antipolar o-Hf0.5Zr0.5O2 (100) film (Pbca, freestanding, 6 cation layers thick), indexed on a 10.0 × 5.2 × 5.1 Å cell, Hf and Zr in alternate planes, with 3 H2O taken up on each face per 27 Å² cell by r2SCAN+rVV10 (remark: not checked against measurements) -> relative energy ΔE taking the bulk m-phase (P21/c) and isolated H2O at 0 K as zero -117.0 meV per cation, bulk energy of the parent phase with respect to monoclinic P21/c bulk 21.6 meV per cation
amorphous In-Zn oxide (In:Zn = 2:1), H atom (neighbours In at 1.91 Å (which has 5 O), In at 2.09 Å (5 O); nearest O at 2.55 and 2.90 Å) at interstitial H (charge -1; as H on metal; nearest metals In at 1.9 Å, In at 2.1 Å, In at 3.6 Å, In at 3.7 Å and In at 3.8 Å) by r2SCAN (remark: such values missed their lab check, which had only other elements; a learned potential made the glass; usually not the lowest form at this charge) -> ²H QCC (C_Q) 0.033 MHz, ηQ 0.62
the gas-phase addition MoO2Br2 + CH3OH → MoO(CH3O)(OH)Br2 by PW6B95-D3(BJ)//ωB97X-D3(BJ) (remark: not checked against measurements) -> H(TS) − H(separated reactants) at 298 K on the singlet (S = 0) surface 64.3 kJ/mol
SrF2(111) facet, reaction SrH* + F* + SiH4(g) → SrH2* + SiH3F(g) at a top Sr atom (originally bonded to 7 F), 1.29 nm² cell by ωB97M-V//r2SCAN+rVV10 (remark: not checked against measurements) -> reaction energy ΔE for taking up the ligand 1.30 eV